Simulation summary

TaMoTe4, sheet, +1% biaxial strain in its plane by DFT (PBEsol) → density of states within about 0.2 eV of the Fermi energy 0.744 states/eV per atom
BaPd2PAs (space group P4mm) by DFT (PBE) → density of states within about 0.2 eV of the Fermi energy 0.367 states/eV per atom
SnC (space group I-4m2) by DFT (PBEsol) (remark: doubtful) → density of states within about 0.2 eV of the Fermi energy 0.181 states/eV per atom
TiTaRu2 (space group P4/mmm), uniaxial strain ε = +0.5% along [001] by DFT (PBEsol) → density of states within about 0.2 eV of the Fermi energy 0.776 states/eV per atom, mean Fermi velocity ⟨v_F⟩ 3.236 10⁵ m/s, strain energy 0.059 meV/atom, uniaxial stress (tension positive) 0.732 GPa
In2CuSn (space group P3m1) by DFT (PBE) → density of states within about 0.2 eV of the Fermi energy 0.481 states/eV per atom, mean Fermi velocity ⟨v_F⟩ 8.727 10⁵ m/s
SrZrTe6, 2D slab, biaxially strained in plane by +3.6% by DFT (PBE) → density of states within about 0.2 eV of the Fermi energy 0.485 states/eV per atom, strain energy 30.42 meV/atom, mean in-plane 2D stress (positive = tensile) 4.867 N/m
Pt2Pd2Si3Ge (space group Pm) by DFT-LDA → density of states within about 0.2 eV of the Fermi energy 0.279 states/eV per atom
Hf2S3Te (space group P3m1) by PBE+rVV10L → density of states within about 0.2 eV of the Fermi energy 0.415 states/eV per atom